Calculated properties

gallium(III) nitride (GaN), point defect N<sub>i</sub>, charge +1, spin 1, about Cs symmetry, nucleus: Ga with 4 N at 1.90 to 1.96 Å, 1.96 Å from the atom with the most spin by HSE06 hybrid DFT (remark: the isotropic part lacks core polarization) => isotropic ⁶⁹Ga hyperfine coupling a 50.5 MHz, axial ⁶⁹Ga hyperfine coupling b (A∥ = a + 2b) 11.5 MHz
beta-gallium(III) oxide (C2/m, monoclinic), point defect Va<sub>Ga</sub>, charge -2, spin 1/2, on the Ga site with 4 O at a mean 1.84 Å, about Cs symmetry, nucleus: Ga with 6 O at 1.87 to 2.21 Å, part of the defect, 6.55 Å from the atom with the most spin by r²SCAN on HSE06 geometries (remark: the state is in doubt; the isotropic part lacks core polarization; in a test radical the isotropic part was over 25% off the all-electron value) => isotropic ⁶⁹Ga hyperfine coupling a -1.27 MHz, axial ⁶⁹Ga hyperfine coupling b (A∥ = a + 2b) 0.09 MHz
gallium(III) arsenide (GaAs), point defect Va<sub>As</sub>, charge +2, spin 1/2, about C3v symmetry, nucleus: Ga with 3 As at 2.40 Å, 4.5 Å from the atom with the most spin by DD-PBE0 on HSE06 geometries (remark: this charge is never the stable one; the isotropic part lacks core polarization) => isotropic ⁶⁹Ga hyperfine coupling a 17.4 MHz, axial ⁶⁹Ga hyperfine coupling b (A∥ = a + 2b) 15.4 MHz
monoclinic IGZO (InGaZnO<sub>4</sub>) (P2/m, monoclinic), point defect Li<sub>Zn</sub>, Ga and Zn ordered in rows, charge 0, spin 1/2, about C1 symmetry, nucleus: Ga with 4 O at 1.84 to 1.87 Å, 2.66 Å from the atom with the most spin by HSE06 hybrid DFT (remark: the isotropic part lacks core polarization) => isotropic ⁶⁹Ga hyperfine coupling a -32.0 MHz, axial ⁶⁹Ga hyperfine coupling b (A∥ = a + 2b) -0.33 MHz
zinc-blende GaP (F-43m), vacancy of Ga, charge -1, spin 1, about C3v symmetry, nucleus: Ga with 4 P at 2.33 to 2.39 Å, 4.44 Å from the atom with the most spin, mean of 3 alike by HSE06 hybrid DFT (remark: rough, as it's sensitive to the k-mesh; the isotropic part lacks core polarization) => isotropic ⁶⁹Ga hyperfine coupling a 5.29 MHz, axial ⁶⁹Ga hyperfine coupling b (A∥ = a + 2b) 1.00 MHz